r2SCAN+rVV10 predicts that the reaction Si-O + H2O → Si-OH + H-O of one molecule with one Si-O bond in a-SiO_x with x = 1.75 (simulation cell: Si40O70) (at one 1.63 Å bond picked for a low transition state, with the attacked Si bonded to 4 O, and the leaving O to 2 Si at an angle of 137° to the bond) (remark: not checked against measurements; the glass is a bond-switching model) has an energy of the molecule beside the bond before it reacts (relative to the free gas and the empty glass) of -0.53 eV.